DFT results

ordered In$_{0.125}$Ga$_{0.875}$Se in P1, #1, neutral missing gallium atom (VGa) (site 2 of 7), 32-atom supercell, referenced to the pure elements | PET-OMat-S+D3(BJ) (machine-learned potential) | formation energy E$_{f}$: 1.76 eV
K4HgP2 in R-3m, (11-20) surface, 11.2 Å film | HSE06@PBE | EA: 1.84 eV
InGaSSe in P3m1, sheet, 1 layer | r2SCAN+D3(BJ) (remark: doubtful: it includes the strain energy of another functional's geometry) | enthalpy of formation: -0.63 eV per atom
CuGaS2 in P3m1, (11-20) surface, 7.5 Å film | DFT-LDA | theoretical bandgap: 1.18 eV [experiment: bulk CuGaS2 (I-42d): band gap 2.43 eV]
In3GaAl2N6 in P3m1, neutral In-on-Al antisite (site 2 of 2), 36-atom cell, from the pure elements | SevenNet-0 (machine-learned potential) | formation energy E$_{f}$: 2.41 eV
Cu in Fm-3m, neutral Cu interstitial, 27-atom cell, from the pure elements | DFT (PBEsol) | formation energy E$_{f}$: 5.03 eV
GeSi2N4 in P21/m, (010) surface, 7.4 Å film | HSE06@PBE | EA: 4.38 eV
zinc-blende SnC in F-43m, (110) surface, 8.9 Å film, hydrogen-capped | PBE0@PBE | theoretical minimum direct energy gap: 3.249 eV
Sn2PtS3Se3 in Cm, sheet, 2 layers | HSE06@PBE | theoretical bandgap: 1.64 eV
cobalt antimony sulfide (001) in P2$_{1}$3, #198, thickness t = 5.8 Å | DFT (PBE) | ionization energy: 4.44 eV
AgPS$_{3}$ (110) in C2/m, #12, thickness t = 22.6 Å | MACE-MPA-0 (machine-learned potential) | E$_{surf}$: 0.04 J/m2
Ge$_{4}$O$_{16}$Si$_{2}$SnZr in Cm, #8 | DFT (PBE) | m$_{h}$* (harmonic average over directions): 1.535 m_0
Sn3GeSi2N8 in Pm | GLLB-SC | electron band mass: 0.26 m_0
N$_{2}$ScY, thin (110)-oriented layer, film thickness ~10 Å, {100}-oriented with respect to the parent cubic axes, Ga in place of the outermost Y | HSE06 hybrid DFT | ionization energy: 5.25 eV
Hf3Zr2S10 in C2/m, sheet, 1 layer | rSCAN | ionization energy: 6.74 eV
Si$_{4}$VW (010) in Cmmm, #65, thickness t = 11.7 Å | DFT (PBEsol) | density of electronic states g(E) within roughly 0.2 eV on either side of the Fermi level: 0.596 states/eV per atom